Calculated properties

(101) facet of SiO2 (α-cristobalite) terminated by NH2 at an areal density of 4.9 nm⁻², band of the rock of CH3 bonded to C (mixed with the rock of CH2 bonded to C and N; the 3rd highest in wavenumber of 3 such; 2 modes per cell) at the reacting site after the step N-H* + Hf(NEtMe)4 → N-Hf(NEtMe)3* + HNEtMe, 1.6 nm² cell
functional: rev-vdW-DF2
remark: not checked against measurements; one of several forms of this termination; the product may have lower forms
IR band intensity per simulation cell (electric field along the surface normal): 0.9 km/mol

Si(110), with one H on each top Si atom, etch step (*Si)Si(OH)3 + HF(g) → *SiH + SiF(OH)3(g) (HF breaking the last Si-Si back bond; once the site has reacted with 2 H2O), 1.25 nm² cell
functional: r2SCAN+rVV10
remark: not checked against measurements
energy change on adsorption of the intact reactant (negative if bound): -0.51 eV

hydroxylated monoclinic HfO2(-111), with 2.3 terminal OH, 2.3 bridging OH and 2.3 H2O per nm², one impact of a neutral 25 eV Ar atom, incident along the normal, aimed at a point 0.1 Å from the highest Hf atom, on a line that passes 1.78 Å from O 1.0 Å below the top and 0.10 Å from Hf 2.1 Å below the top, slab at 0 K, at the moment of the greatest force on the projectile
functional: r2SCAN
remark: not checked against measurements; one trajectory, not a mean
potential energy relative to the slab at rest and the projectile at infinity: 20.11 eV

Si vacancy near the SiO2 interface with fully relaxed (001)-oriented Si0.25Ge0.75, 1.0 Å into the Si0.25Ge0.75 from interface 1, at a site bonded to 1 Ge + 1 O + 2 Si, Fermi level at the VBM of Si0.25Ge0.75, against Si
functional: HSE06
remark: one site in one model; a nearby site is lower; a lower state of another sort isn't counted; includes a wider rearrangement of the stack; its rebonding leaves an atom further out short of a bond; not checked against measurements
defect formation energy in charge state 0: 2.53 eV